Calculated properties

When a free-standing 2D crystal of W₂S₂SeTe is calculated with DFT (LDA) (remark: doubtful), the ionization potential (IP) is 5.45 eV.